DFT results

compound	symmetry	theory	result
In₂Ni₂O₇	Fd3̄m	B3LYP	calculated lowest direct bandgap 2.83 eV; density 6.77 g cm⁻³; E_hull (compound itself excluded from the hull) 98 meV per atom
AlBe₂AgTe₄	I4̄	HSE	calculated lowest direct bandgap 2.36 eV